Computed values

| Formula | Space group | Case | Method | Remark | top zone-centre optical mode [1/cm] |
|---|---|---|---|---|---|
| BaAg2SnTe4 | No. 23 | - | r2SCAN meta-GGA | without LO-TO splitting | 186 |
| Mg2HgZnTe4 | No. 25 | in the Cd2HgZnTe4 lattice | r2SCAN meta-GGA | without LO-TO splitting | 255 |